Calculated properties

At the the study of a defect (r2SCAN, against HSE06's band edges) level, substitutional vanadium in B (space group Pnnm, #58) shows a formation energy of the defect with the Fermi level at mid-gap, under growth conditions that favour it of 3.85 eV. According to HSE, CuAu-type CuInTe₂ has a calculated electronic band gap of 0.87 eV. When CuInTe2 (chalcopyrite, I-42d) is measured, the band gap is 0.95 eV (298 K). According to GGA-PBEsol, Rh3 Sr2 Zn1 (space group R3̄m, #166) has a magnetic moment of 0.00 μ_B/atom. At the r²SCAN level, Cu3 Ga8 Ni2 (space group Cmmm, #65) shows a magnetic moment of 0.00 μ_B/atom. According to r²SCAN, Pt1 Rh4 (space group Immm, #71) has an O adsorption energy (r2SCAN) of 0.24 eV, a CO adsorption energy using the regularized-restored SCAN (r²SCAN) functional of -2.20 eV and a difference in adsorption energy (O minus CO) at the r2SCAN level of 2.438 eV. According to r2SCAN, against HSE06's band edges, a Be interstitial defect (Beᵢ) in Ba1 Mg2 O3 (space group Immm, #71) (remark: with a trapped carrier that spread in a larger cell) has a min(ET − EV, EC − ET) for the deepest defect level of 0.33 eV. According to r²SCAN, Ba6 Pd1 (space group Pnma, #62) has a crystal density of 3.70 g/cm3, an energy above the convex hull of competing phases of -8 meV atom⁻¹, a cohesive energy Ec of 2.55 eV/atom and a N(EF) of 0.85 per eV per atom. At the r²SCAN level, Al3 Cu6 Li1 (space group P2₁/m, #11) shows an E_f of -0.19 eV/atom.